| formula | space group | functional | reflectance (450 nm) [%] | reflectance (550 nm) [%] | reflectance (633 nm) [%] | reflectance (650 nm) [%] |
|---|---|---|---|---|---|---|
| CaSc₃Pt₈ | R3m, rhombohedral | DFT (r2SCAN) | 64 | 63 | 62 | 62 |
| HfTiSb | P4/nmm, tetragonal | DFT (r2SCAN) | 45 | 51 | 53 | 53 |
| ZrCoPtIn | F4̄3m, cubic | DFT (r2SCAN) | 47 | 48 | 46 | 46 |
| Hf₂Zr₃Al | Pmc2₁, orthorhombic | DFT (r2SCAN) | 58 | 58 | 59 | 59 |
| YIr₂Sn₂ | P4/nmm, tetragonal | DFT (r2SCAN) | 43 | 50 | 50 | 50 |
| Sr₂MgRh₄Ga₃ | P4̄m2, tetragonal | DFT (r2SCAN) | 53 | 58 | 59 | 60 |
| La₂Zn | Pnma, orthorhombic | DFT (r2SCAN) | 66 | 69 | 66 | 66 |
| Y₂Ni₂Au | Cmmm, orthorhombic | DFT (r2SCAN) | 51 | 55 | 57 | 58 |